{"compound": "Sb2SSeI2", "space_group": "Pmc21", "method": "LDA", "hole mass (harmonic mean over directions) [m_e]": 0.658}
{"compound": "WMoTe4", "space_group": "Cm", "method": "PBEsol", "hole mass (harmonic mean over directions) [m_e]": 1.299}
{"compound": "NiPO3", "space_group": "C2/m", "method": "rev-vdW-DF2", "remark": "not the ground state", "hole mass (harmonic mean over directions) [m_e]": 3.077, "largest spin moment on one atom [μB]": 1.547}
{"compound": "HfSSe", "space_group": "Cm", "system": "sheet, 2 layers", "method": "GLLB-SC", "hole mass (harmonic mean over directions) [m_e]": 0.251}
{"compound": "SnGeSi8C10", "space_group": "Pm", "method": "revPBE", "hole mass (harmonic mean over directions) [m_e]": 0.629}
{"compound": "HfMoN2O2", "space_group": "C2/m", "method": "r2SCAN", "hole mass (harmonic mean over directions) [m_e]": 1.751}
{"compound": "Ge2SnN4", "space_group": "P21/m", "method": "PBEsol", "remark": "doubtful", "hole mass (harmonic mean over directions) [m_e]": 5.091}
{"compound": "stannous oxide", "space_group": "Pmn21", "system": "sheet, N = 2 layers", "method": "LDA", "remark": "doubtful", "hole mass (harmonic mean over directions) [m_e]": 2.977}
{"compound": "Ti2N2O", "space_group": "Cc", "method": "PBE+U", "hole mass (harmonic mean over directions) [m_e]": 1.307}
{"compound": "InSc3O6", "space_group": "R3", "method": "r2SCAN", "remark": "doubtful", "hole mass (harmonic mean over directions) [m_e]": 2.274}
{"compound": "Cu3TaS2Te2", "space_group": "Cmm2", "method": "PBE", "hole mass (harmonic mean over directions) [m_e]": 0.470}
{"compound": "SnPtS4", "space_group": "C2/m", "system": "sheet, thickness 1 layer", "method": "LDA", "hole mass (harmonic mean over directions) [m_e]": 0.452}
{"compound": "BiSb3Te6", "space_group": "Cm", "system": "sheet, thickness 1 layer", "method": "PBE+D3(BJ)", "remark": "doubtful", "hole mass (harmonic mean over directions) [m_e]": 0.271}
{"compound": "Cd2Hg2MgZnTe6", "space_group": "C2", "method": "LDA", "remark": "doubtful: the gap is so narrow that the bands may be inverted", "hole mass (harmonic mean over directions) [m_e]": 0.070}
{"compound": "MoW3Se6Te2", "system": "sheet", "method": "PBEsol", "hole mass (harmonic mean over directions) [m_e]": 0.519, "energy of mixing from W2Se3Te and Mo2Se3Te as such sheets [meV/atom]": -2.274}
{"compound": "SnSi2C3", "space_group": "Imm2", "method": "LDA", "remark": "doubtful", "hole mass (harmonic mean over directions) [m_e]": 0.502}
{"compound": "LaSi2TaO8", "space_group": "I-4m2", "method": "PBEsol", "hole mass (harmonic mean over directions) [m_e]": 1.244, "shear modulus (Hill average) [GPa]": 71.52, "Young's modulus (Hill average) [GPa]": 191.1, "elastic constant C11 [GPa]": 356.4, "elastic constant C12 [GPa]": 52.28, "elastic constant C13 [GPa]": 128.3}
{"compound": "BiSbSe2Te", "space_group": "C2/m", "method": "PBE+D3(BJ)", "remark": "doubtful: the gap is so narrow that the bands may be inverted", "hole mass (harmonic mean over directions) [m_e]": 0.111}
{"compound": "Zr2TiSnS8", "system": "sheet", "method": "vdW-DF-C09", "hole mass (harmonic mean over directions) [m_e]": 0.330}
{"compound": "YAl3P4", "space_group": "Cm", "method": "PBEsol", "hole mass (harmonic mean over directions) [m_e]": 1.083}
{"compound": "epsilon-indium(II) selenide", "system": "sheet, N = 2 layers", "method": "vdW-DF2", "hole mass (harmonic mean over directions) [m_e]": 2.197}
{"compound": "KNaTaNbO6", "space_group": "Pmmm", "method": "r2SCAN", "remark": "doubtful", "hole mass (harmonic mean over directions) [m_e]": 1.516}
{"compound": "HfTiSi8C10", "space_group": "Cm", "method": "PBEsol", "hole mass (harmonic mean over directions) [m_e]": 0.810}
{"compound": "CdMgZn2O4", "space_group": "Amm2", "method": "RPBE+D3", "hole mass (harmonic mean over directions) [m_e]": 0.574}